Simulation summary

MACE-MPA-0 (machine-learned potential) predicts that BiRu2AsO6 (R3) (at 6 GPa) has a volume of 11.8 Å³ per atom.
DFT (PBE) gives ordered Zr0.5Hf0.5H2 (C2/m, No. 12) a volume of 8.9 Å³ per atom.